{"compound": "CdHgO2", "space_group": "P21/c", "system": "superlattice, 2/2 stacking", "method": "HSE06+D3(BJ)", "strong-absorption onset (α = 10 μm⁻¹) [eV]": 2.146, "reflectivity at 589 nm [%]": 23.17, "index of refraction at 589 nm": 2.783, "optical constant k at λ = 589 nm": 0.422, "index of refraction at 193 nm": 2.099, "optical constant k at λ = 193 nm": 1.251}
{"compound": "PdNi2", "space_group": "P-3m1", "method": "PBEsol+DMFT", "maximum long-time d-shell magnetic moment in the paramagnetic phase [μ_B]": 0.487, "max. instantaneous d moment [μ_B]": 1.050, "quasi-particle mass in units of the bare band mass": 2.779}
{"compound": "TaVIr2", "space_group": "P4/mmm", "system": "superlattice, 4/4 stacking", "method": "DFT-r2SCAN", "electronic density of states near the Fermi level (within about 0.4 eV) [states/eV per atom]": 0.901}
{"compound": "MgIrRuCoC", "space_group": "Pmmm", "system": "superlattice, 1/1 stacking", "method": "DFT-r2SCAN", "volume per atom [Å^3/atom]": 12.3}
{"compound": "NbVCrAl", "space_group": "Ama2", "method": "SevenNet-0 (machine-learned potential)", "formation energy per atom [eV per atom]": -0.15}
{"compound": "CrTi2HfC4", "space_group": "Cm", "method": "PBEsol+DMFT", "maximum long-time d-shell magnetic moment in the paramagnetic phase [μ_B]": 0.966, "max. instantaneous d moment [μ_B]": 2.097, "quasi-particle mass in units of the bare band mass": 1.839}
{"compound": "AuIn", "space_group": "P63/mmc", "method": "DFT-PBEsol", "volume per atom [Å^3/atom]": 21.9}
{"compound": "K2InGaS4", "space_group": "P1", "system": "superlattice, 2/2 stacking", "method": "DFT-r2SCAN", "remark": "doubtful: the cells may differ in a second way, such as a distortion that only some of them made, so their differences needn't come from the stated change", "hole conductivity effective mass (directional harmonic mean) [m_0]": 1.214}
{"compound": "Te2As2S", "system": "2D form, parallel bilayer, Te-on-S stacking", "method": "v2-sregTM", "E_vac − E_VBM [eV]": 4.89}
{"compound": "VCrSnC", "space_group": "P-3m1", "method": "MS-B86bl", "calculated band gap [eV]": 0.00}
{"compound": "CaIrPtSi2", "space_group": "P4/nmm", "method": "DFT-HSE06", "volume per atom [Å^3/atom]": 16.9}
{"compound": "CuAuSn", "space_group": "I4/mmm", "method": "DFT-HSE06", "remark": "doubtful: it includes the strain energy of another functional's geometry", "formation energy per atom [eV per atom]": -0.10}
{"compound": "Cs2CAs2", "space_group": "C2/m", "method": "DFT-r2SCAN", "volume per atom [Å^3/atom]": 40.6}
{"compound": "Ti2I5Br", "space_group": "Amm2", "method": "rev-vdW-DF2", "electronic density of states near the Fermi level (within about 0.4 eV) [states/eV per atom]": 0.917}
{"compound": "MgCoPtIn", "space_group": "P4/mmm", "system": "superlattice, 1/1 stacking", "method": "TM", "remark": "doubtful: it includes the strain energy of another functional's geometry", "formation energy per atom [eV per atom]": -0.27}
{"compound": "Sc2TaNbN4", "space_group": "P3m1", "system": "superlattice, 3/3 stacking", "method": "DFT-HSE06", "formation energy per atom [eV per atom]": -1.70}
{"compound": "AgAlCl3I", "space_group": "P1", "method": "DFT-PBEsol", "conduction-band effective mass [m_0]": 0.41}
{"compound": "MnCuCo4Sn2", "space_group": "P4/mmm", "system": "2 + 2 superlattice", "method": "SevenNet-l3i5 (machine-learned potential)", "formation energy per atom [eV per atom]": 0.03}
{"compound": "Ni2SnTe2", "system": "sheet, two layers, turned 180°, Te over Te", "method": "r2SCAN+D3(BJ)", "electronic density of states near the Fermi level (within about 0.2 eV) [states/eV per atom]": 0.605, "bilayer binding energy [J/m^2]": 0.318}
{"compound": "YAuCd", "space_group": "P4/mmm", "method": "PET-OMat-S (machine-learned potential)", "C44 [GPa]": 21.80, "highest zone-center phonon frequency of the computed cell [1/cm]": 174.9, "VRH Poisson's ratio": 0.362, "polycrystalline P-wave velocity [km s⁻¹]": 3.262, "isotropic aggregate VS [km s⁻¹]": 1.516, "Debye temperature derived from elastic moduli [K]": 179.2}
{"compound": "Cu2ScAlO4", "space_group": "R-3m", "system": "1 + 1 superlattice", "method": "BLYP", "compression modulus [GPa]": 132}
{"compound": "Ta4MoWFe2", "space_group": "P4/mmm", "system": "2 + 2 superlattice", "method": "EAM (force field)", "volume per atom [Å^3/atom]": 15.4}
{"compound": "CVMo", "space_group": "P3m1", "system": "superlattice, 1/1 stacking", "method": "PET-MAD-S 1.6 (machine-learned potential)", "shear modulus (VRH average) [GPa]": 121.7, "polycrystalline Young's modulus (Hill) [GPa]": 311.0, "highest zone-center phonon frequency of the computed cell [1/cm]": 658.9, "VRH Poisson's ratio": 0.278, "polycrystalline P-wave velocity [km s⁻¹]": 7.234, "isotropic aggregate VS [km s⁻¹]": 4.013}
{"compound": "RbAlAsH", "space_group": "R3m", "method": "DFT-HSE06", "calculated band gap [eV]": 2.93}